Calculated properties

According to TPSS, monoclinic LaGaTeSe (No. 6) (superlattice with 2/2 periodicity) has a strong-absorption onset (α = 10 μm⁻¹) of 1.804 eV, a R(589 nm) of 47.39 %, a refractive index n (λ = 589 nm) of 5.029, an optical extinction coefficient at a wavelength of 589 nm of 1.376, a refractive index n (λ = 193 nm) of 1.035 and an optical extinction coefficient at a wavelength of 193 nm of 2.262. According to DFT (PBEsol), trigonal Rb₆TeSe₅ (No. 157) has a strong-absorption onset (α = 10 μm⁻¹) of 2.533 eV, a R(589 nm) of 17.89 %, a refractive index n (λ = 589 nm) of 2.465, an optical extinction coefficient at a wavelength of 589 nm of 0.024, a refractive index n (λ = 193 nm) of 1.321 and an optical extinction coefficient at a wavelength of 193 nm of 1.263. At the B3PW91 level, orthorhombic Ag₂SiTeSe₂ (No. 36) shows a strong-absorption onset (α = 10 μm⁻¹) of 2.747 eV, a R(589 nm) of 25.56 %, a refractive index n (λ = 589 nm) of 3.045, an optical extinction coefficient at a wavelength of 589 nm of 0.017, a refractive index n (λ = 193 nm) of 2.156 and an optical extinction coefficient at a wavelength of 193 nm of 1.844. According to r²SCAN+rVV10, tetragonal Ga₂SSe₂ (No. 109) has a strong-absorption onset (α = 10 μm⁻¹) of 3.432 eV, a R(589 nm) of 19.87 %, a refractive index n (λ = 589 nm) of 2.609, an optical extinction coefficient at a wavelength of 589 nm of 0.004, a refractive index n (λ = 193 nm) of 2.188 and an optical extinction coefficient at a wavelength of 193 nm of 1.975.